DFT results

[r²SCAN] wz-Zn0.67Mg0.33O alloyed with S at an anion fraction of 8.33%, σ = 0, Zn32Mg16O44S4 SQS (one configuration), homogeneous P reversal, wurtzite → h-BN-like → inverted wurtzite (remark: the same calculation in r2SCAN+rVV10 missed its lab check; real films switch at far lower fields): homogeneous-switching coercive field from the path's steepest slope, forward = 16.3 MV/cm, intrinsic Ec from the steepest slope of the path (backward) = 15.4 MV/cm
[GGA-PBEsol] vacancy-compensated Y-doped Pca2₁ HfO2, Y on 12.5% of cation sites and vacancies on 3.12% of O sites, (111) film, 0% biaxial strain, Hf28Y4O62 SQS cell, homogeneous polarization switching with polar and spacer layers interchanged (remark: the same calculation in r2SCAN+rVV10 missed its lab check; real films switch at far lower fields): homogeneous-switching coercive field from the path's steepest slope, forward = 8.5 MV/cm, intrinsic Ec from the steepest slope of the path (backward) = 2.8 MV/cm
[r²SCAN] ZrO2:(Y,V) in the polar Pca2₁ phase, on 9.38% and 9.38% of cation sites respectively, unstressed, one Zr26Y3V3O64 SQS, uniform polarization inversion, SA-type oxygen displacement across the cation planes, Pbcm structure on the path (remark: the same calculation in r2SCAN+rVV10 missed its lab check; the polar phase is strongly distorted; real films switch at far lower fields): homogeneous-switching coercive field from the path's steepest slope, forward = 14.0 MV/cm, intrinsic Ec from the steepest slope of the path (backward) = 10.0 MV/cm
[DFT-LDA] Hf0.5Zr0.5O2:(Y,V) in the polar Pca2₁ phase, on 9.38% and 9.38% of cation sites respectively, unstressed, one Hf13Zr13Y3V3O64 SQS, uniform polarization inversion, SA-type oxygen displacement across the cation planes, Pbcm structure on the path (remark: the same calculation in r2SCAN+rVV10 missed its lab check; the polar phase is strongly distorted; real films switch at far lower fields): homogeneous-switching coercive field from the path's steepest slope, forward = 11.3 MV/cm, intrinsic Ec from the steepest slope of the path (backward) = 9.3 MV/cm
[DFT-LDA] polar orthorhombic (Pca21) ZrO2 with Sr on 6.25% of the cation sites and compensating vacancies on 3.12% of the O sites, (001) film at 0% biaxial strain, one quasi-random Zr30Sr2O62 cell, uniform polarization reversal with oxygen crossing the cation planes, through Pbcm (remark: the same calculation in r2SCAN+rVV10 missed its lab check; real films switch at far lower fields): homogeneous-switching coercive field from the path's steepest slope, forward = 16.0 MV/cm, intrinsic Ec from the steepest slope of the path (backward) = 16.0 MV/cm
[r2SCAN+rVV10] polar orthorhombic (Pca21) HfO2 with Sc on 6.25% of the cation sites and compensating vacancies on 1.56% of the O sites, (111) film at +2% biaxial strain, one quasi-random Hf30Sc2O63 cell, uniform polarization reversal through the tetragonal structure (remark: this method missed its lab check; real films switch at far lower fields): homogeneous-switching coercive field from the path's steepest slope, forward = 11.3 MV/cm, intrinsic Ec from the steepest slope of the path (backward) = 12.3 MV/cm
[r²SCAN] wurtzite AlN with Mg on 16.7% of the cation sites and Si on 16.7% of the cation sites, (0001) film at +2% biaxial strain, one quasi-random Al32Mg8Si8N48 cell, uniform polarization reversal through the layered hexagonal structure (remark: the same calculation in r2SCAN+rVV10 missed its lab check; real films switch at far lower fields): homogeneous-switching coercive field from the path's steepest slope, forward = 31.4 MV/cm, intrinsic Ec from the steepest slope of the path (backward) = 31.5 MV/cm
[GGA-PBEsol] polar orthorhombic (Pca21) ZrO2 with Er on 6.25% of the cation sites and compensating vacancies on 1.56% of the O sites, (001) film at 0% biaxial strain, one quasi-random Zr30Er2O63 cell, uniform polarization reversal with oxygen crossing the cation planes, through Pbcm (remark: the same calculation in r2SCAN+rVV10 missed its lab check; real films switch at far lower fields): homogeneous-switching coercive field from the path's steepest slope, forward = 15.8 MV/cm, intrinsic Ec from the steepest slope of the path (backward) = 15.1 MV/cm
[r2SCAN+rVV10] (Zn, Sn)-codoped w-AlN with Zn on 8.33% and Sn on 8.33% of cation sites, σ = 0, Al40Zn4Sn4N48 SQS (one configuration), homogeneous P reversal, wurtzite → h-BN-like → inverted wurtzite (remark: this method missed its lab check; real films switch at far lower fields): homogeneous-switching coercive field from the path's steepest slope, forward = 30.2 MV/cm, intrinsic Ec from the steepest slope of the path (backward) = 30.1 MV/cm
[r2SCAN+rVV10] polar orthorhombic (Pca21) ZrO2 with Sc on 12.5% of the cation sites and compensating vacancies on 3.12% of the O sites, (001) film at +2% biaxial strain, one quasi-random Zr28Sc4O62 cell, uniform polarization reversal with oxygen crossing the cation planes, through Pbcm (remark: this method missed its lab check; the polar phase is strongly distorted; real films switch at far lower fields): homogeneous-switching coercive field from the path's steepest slope, forward = 16.6 MV/cm, intrinsic Ec from the steepest slope of the path (backward) = 16.3 MV/cm
[GGA-PBEsol] HfO2:(Al,P) in the polar Pca2₁ phase, on 3.12% and 3.12% of cation sites respectively, unstressed, one Hf30AlPO64 SQS, uniform polarization inversion, SA-type oxygen displacement across the cation planes, Pbcm structure on the path (remark: the same calculation in r2SCAN+rVV10 missed its lab check; a more distorted form of the stress-free polar phase is lower; real films switch at far lower fields): homogeneous-switching coercive field from the path's steepest slope, forward = 32.0 MV/cm, intrinsic Ec from the steepest slope of the path (backward) = 33.6 MV/cm
[r2SCAN+rVV10] ZrO2:(Sr,Ta) in the polar Pca2₁ phase, on 6.25% and 12.5% of cation sites respectively, σ = 0, one Zr26Ta4Sr2O64 SQS supercell, coherent polarization reversal with polar/spacer layer exchange (remark: this method missed its lab check; another path to the same state is lower; real films switch at far lower fields): homogeneous-switching coercive field from the path's steepest slope, forward = 7.2 MV/cm, intrinsic Ec from the steepest slope of the path (backward) = 8.5 MV/cm
[r2SCAN+rVV10] polar orthorhombic (Pca21) Hf0.5Zr0.5O2 with Mg on 6.25% of the cation sites and compensating vacancies on 3.12% of the O sites, (111) film at -2% biaxial strain, one quasi-random Hf15Zr15Mg2O62 cell, uniform polarization reversal with oxygen crossing the cation planes, through Pbcm (remark: this method missed its lab check; real films switch at far lower fields): homogeneous-switching coercive field from the path's steepest slope, forward = 20.9 MV/cm, intrinsic Ec from the steepest slope of the path (backward) = 15.2 MV/cm
[GGA-PBEsol] HfO2:(Sr,Nb) in the polar Pca2₁ phase, on 3.12% and 6.25% of cation sites respectively, 0 GPa, one Hf29Nb2SrO64 quasirandom supercell, spatially uniform +P to −P switching, tetragonal pathway (remark: the same calculation in r2SCAN+rVV10 missed its lab check; real films switch at far lower fields): homogeneous-switching coercive field from the path's steepest slope, forward = 15.5 MV/cm, intrinsic Ec from the steepest slope of the path (backward) = 14.9 MV/cm
[DFT-LDA] Si-doped polar orthorhombic Hf0.75Zr0.25O2 (Pca2₁) with Si on 6.25% of cation sites, 0 GPa, one Hf23Zr7Si2O64 quasirandom supercell, spatially uniform +P to −P switching, tetragonal pathway (remark: the same calculation in r2SCAN+rVV10 missed its lab check; the tetragonal structure is distorted; real films switch at far lower fields): homogeneous-switching coercive field from the path's steepest slope, forward = 28.5 MV/cm, intrinsic Ec from the steepest slope of the path (backward) = 10.1 MV/cm
[DFT-LDA] vacancy-compensated Sr-doped Pca2₁ Hf0.5Zr0.5O2, Sr on 3.12% of cation sites and vacancies on 1.56% of O sites, (111)-oriented film at -2% epitaxial strain, biaxial, one Zr16Hf15SrO63 special quasirandom structure, uniform switching through the t-phase (remark: the same calculation in r2SCAN+rVV10 missed its lab check; the tetragonal structure is distorted; real films switch at far lower fields): homogeneous-switching coercive field from the path's steepest slope, forward = 9.9 MV/cm, intrinsic Ec from the steepest slope of the path (backward) = 8.7 MV/cm